Simulation summary

Measurements on ZrTiO4 (Pbcn) find a formation enthalpy of -2024.1 kJ/mol (298 K). GGA-PBEsol predicts that ZrTiO₄ [Cmmm, No. 65] has an E_form of -3.3 eV/atom.

revTPSS predicts that D023 hafnium trialuminide [I4/mmm, No. 139] has an average DOS within approximately ±0.2 eV of the Fermi level of 0.287 states/eV per atom.

GGA-PBE predicts that Pd₃CoSi₈ [R3̄m, No. 166] has a crystallographic density Dx of 5.437 g/cm³, a mean NN distance of 2.413 angstrom, a length of lattice vector a of 3.984 angstrom, a c lattice constant of 40.19 angstrom and an average distance from the Pd site to its 8 nearest neighbors of 2.498 angstrom.

Experiment gives MgTiO3 (R-3) a band gap of 3.7 eV (298 K). RPBE gives ilmenite magnesium titanate a computed VBM–CBM gap of 3.6 eV.

PBE+D3(BJ) predicts that Ga₃InSe₃S [P3m1, No. 156] (-2.4% equibiaxial strain in (0001)) has an E(ε) − E(0) of 10.03 meV atom⁻¹ and a direction-averaged in-plane stress σip (positive for tension) of -2.735 GPa.

LDA gives a 2D slab of VHfS₃Se (lattice fixed to that of HfSnS₃Se) a mean NN distance of 2.403 angstrom, a thickness between the outermost atoms of 2.772 angstrom and an average distance from the V site to its 6 nearest neighbors of 2.453 angstrom.

HSE06@PBE predicts that ZnCdSeTe [Pm, No. 6] (+2% equibiaxial strain in (001)) has a computed direct gap Eg,dir of 1.294 eV.

rSCAN predicts that Na2Cd3Te4 [P-43m] has a mean atomic volume of 35 Å³/atom.

PET-OMat-S (machine-learned potential) predicts that Ba₃SeTe₂ [P6̄m2, No. 187] (remark: without LO-TO splitting) has an ω_max(Γ) of 136 cm^-1.

GGA-PBE gives Zn₅Cd₃S₅Se₃ [Cm, No. 8] ([010] axis strained uniaxially by +1.6%) a largest Cd–ligand distance in the first coordination shell of 2.647 angstrom and a mean strain normal to the load axis of -0.475 %.

GFN1-xTB (tight binding) gives Ti3SnC4 [P-43m] a frequency of the lowest Γ-point optical mode (negative values denote imaginary frequencies) of 130.2 cm^-1.

MACE-MPA-0+D3(BJ) (machine-learned potential) predicts that Li2AsTaO6 [R3] has a bulk modulus K of 90 GPa.

GGA-PBE gives WMoCaBaO₈ [I4̄, No. 82] (remark: doubtful: it includes the strain energy of another functional's geometry) an E_form of -2.6 eV/atom.

TPSS gives MoWN₂ [P3m1, No. 156] an average DOS within approximately ±0.2 eV of the Fermi level of 0.341 states/eV per atom.

When unstrained Ga3Rb (Ga3Rb type, I-4m2) is measured, a = 6.315, c = 15 Å. GGA-PBE predicts that Ga₃Rb [I4̄m2, No. 119] (-2.4% equibiaxial strain in (100)) has a length of lattice vector a of 6.421 angstrom, a c lattice constant of 14.88 angstrom, a crystallographic density Dx of 4.790 g/cm³, a mean NN distance of 2.814 angstrom, a minimum first-shell coordination distance d_min of Ga of 2.490 angstrom and a largest Ga–ligand distance in the first coordination shell of 2.863 angstrom.

r²SCAN predicts that NiNa₄TeO₆ [P1̄, No. 2] has a max. atomic spin moment ms of 1.660 μB.